| Formula | Symmetry | Theory | Result |
|---|---|---|---|
| Ca8Al | I4/mmm, #139 | DFT-r2SCAN | elastic tensor component C11 42.1 GPa; elastic tensor component C12 4.9 GPa; elastic tensor component C13 15.9 GPa; elastic tensor component C33 29.0 GPa; elastic tensor component C44 21.7 GPa; elastic tensor component C66 5.1 GPa |
| Ba2Mg16In | R3m, #160 | DFT-r2SCAN | density of electronic states at εF 0.45 per eV per atom |
| La6IrO12 | R-3, #148 | DFT-r2SCAN | magnetization M 0.0 Bohr magnetons per atom |
| C12H8N6O2S2 | P-1, #2 | r2SCAN+rVV10 | formation energy from the elements 0.0 eV atom⁻¹ |
| VCrB4 | Immm, #71 | DFT-r2SCAN | V/N 8 Å³ per atom |
| C6H6N2O3 | P-1, #2 | r2SCAN+rVV10 shifted to the HSE06 gap | refractive index extrapolated to infinite wavelength 1.72; ion-clamped dielectric constant 2.95; refractive index at 589 nm 1.76; Δn(λ → ∞) 0.441; Δn(589 nm) 0.492; Vd 25 |
| LaCo2Sn2 | P4/nmm, #129 | DFT-r2SCAN | plasma frequency 2.06 eV; rms electron group velocity at EF 2.39 ×10⁵ m/s; ρ·λ 31.8 ×10⁻¹⁶ Ω m²; minimum plasma frequency 1.82 eV; maximum plasma energy ħω_p 2.17 eV; ρλ along the most favorable axis 28.4 ×10⁻¹⁶ Ω m² |
| Na2CoHfF8 | Cmmm, #65 | r2SCAN+U shifted to the HSE06 gap | photon energy at which the direct absorption coefficient reaches 1 μm⁻¹ 6.98 eV; calculated absorption onset energy minus bandgap 1.94 eV; photon energy at which the direct absorption coefficient reaches 10 μm⁻¹ 7.23 eV; 589 nm absorption coefficient due to k-conserving transitions 0.00 per μm; η_max of an ideal 0.5 μm thick solar cell (direct transitions only) 0.0 % |
| Pd2SnSi | Pmc21, #26 | DFT-r2SCAN | Pd–Si nearest-neighbor distance 2.37 angstrom; Pd–Sn nearest-neighbor distance 2.64 angstrom |
| RbGaCr2O8 | C2/m | DFT-r2SCAN | mean Rb Bader volume 26.1 Å3; mean Ga Bader volume 6.8 Å3; mean Cr Bader volume 7.3 Å3; mean O Bader volume 16.4 Å3 |
| Sm3BiO3 | C2/m, #12 | r2SCAN shifted to the HSE06 gap | index of refraction along b at a wavelength of 589 nm 3.13; refractive index at 589 nm for light polarized at 10° to a 3.15; n (λ = 589 nm, E at 39° to c) 3.68 |
| Hf3Ti2As3 | P63/mcm, #193 | DFT-r2SCAN | density of electronic states at εF 0.83 per eV per atom |
| Na2AgBr2Cl | I4/mmm | r2SCAN+rVV10 shifted to the HSE06 gap | photon energy at which the direct absorption coefficient reaches 1 μm⁻¹ 4.74 eV; calculated absorption onset energy minus bandgap 1.14 eV; photon energy at which the direct absorption coefficient reaches 10 μm⁻¹ 4.91 eV; 589 nm absorption coefficient due to k-conserving transitions 0.00 per μm; η_max of an ideal 0.5 μm thick solar cell (direct transitions only) 0.0 % |
| NiCo3F8 | P1 | r2SCAN+U | V/N 14 Å³ per atom |
| KScSe4 | P4/nbm, #125 | r2SCAN+rVV10 | 3p orbital population per K atom (occupied states) 6.0; band center ε_3p − E_VBM of occupied K states -14.50 eV; 3d orbital population per Sc atom (occupied states) 1.7; 4p orbital population per Se atom (occupied states) 4.5; band center ε_4p − E_VBM of occupied Se states -3.58 eV |
| CrFeAlB2 | Amm2, #38 | DFT-r2SCAN | 2p orbital population per B atom (occupied states) 2.6; DOS-weighted average of E − EF over occupied B 2p states -5.79 eV |
| Sc2Pt4InGe | Amm2, #38 | DFT-r2SCAN | size of the Ge NMR quadrupolar coupling CQ 31.3 MHz; highest NQR transition frequency for Ge 5.02 MHz |
| RbBi2Cl7 | Cmmm, #65 | r2SCAN+rVV10 shifted to the HSE06 gap | photon energy at which the direct absorption coefficient reaches 1 μm⁻¹ 2.95 eV; calculated absorption onset energy minus bandgap 0.30 eV; photon energy at which the direct absorption coefficient reaches 10 μm⁻¹ 3.07 eV; 589 nm absorption coefficient due to k-conserving transitions 0.00 per μm; η_max of an ideal 0.5 μm thick solar cell (direct transitions only) 4.5 % |
| CsPb(BF4)3 | Cm | r2SCAN shifted to the HSE06 gap + SOC | photon energy at which the direct absorption coefficient reaches 1 μm⁻¹ 7.23 eV; calculated absorption onset energy minus bandgap 0.00 eV; photon energy at which the direct absorption coefficient reaches 10 μm⁻¹ 7.23 eV; 589 nm absorption coefficient due to k-conserving transitions 0.00 per μm; η_max of an ideal 0.5 μm thick solar cell (direct transitions only) 0.0 % |
| NaTlTcF6 | P-31c, #163 | DFT-r2SCAN | density-of-states mass of conduction electrons 36 m_e; electron effective density of states (Nc) at 300 K 5.5e+21 cm⁻³; energy difference from the first conduction band to the next with the same spin 0.01 eV; effective mass (holes) 25 m_e; hole DOS effective mass 19 m_e; hole effective density of states (Nv) at 300 K 2e+21 cm⁻³ |
| TiNi14Cu | P4/mmm, #123 | DFT-r2SCAN | bulk resistivity times mean free path along the axis where the product is largest 12.9 ×10⁻¹⁶ Ω m²; transport spin polarization Pt 41 % |
| LaNi2Cu10 | Fmmm, #69 | DFT-r2SCAN | bulk resistivity times mean free path along the axis where the product is largest 15.3 ×10⁻¹⁶ Ω m² |
| CaLa4Co2 | P-1, #2 | DFT-r2SCAN | density of electronic states at εF 0.79 per eV per atom |
| Al2GeO | I-42d, #122 | DFT-r2SCAN | V/N 16 Å³ per atom |